{"formula": "C vacancy near the interface of SiO2 on 4H-SiC(11-20)", "case": "in 4H-SiC, 3.8 Å from interface 2, site coordinated by 4 Si", "xc": "DFT-r2SCAN", "remark": "one site in one model; a metastable level in HSE06; includes a wider rearrangement of the stack; the same calculation in HSE06 missed its lab check", "thermodynamic charge-state transition energy (0/-1) measured from the valence band top of 4H-SiC [eV]": 2.41}